We ran r2SCAN-D4/SMD//B3LYP-D4 with no outer waters on the aqueous conversion of [Cu(C3H5O3)(H2O)4]⁺ (octahedral, doublet, ligand bound by 1 alcohol OH and 1 carboxyl O, protonated at coordinated alcohol O) to [Cu(C3H5O3)(H2O)3]⁺ (square pyramidal, doublet, ligand bound by 1 alcohol OH and 1 carboxyl O, protonated at coordinated alcohol O) (balanced by liquid water; ligand, in any protonation state: L-lactate) (remark: not checked against measurements) and found that its standard Gibbs energy change at 25 °C is 1.2 kJ/mol.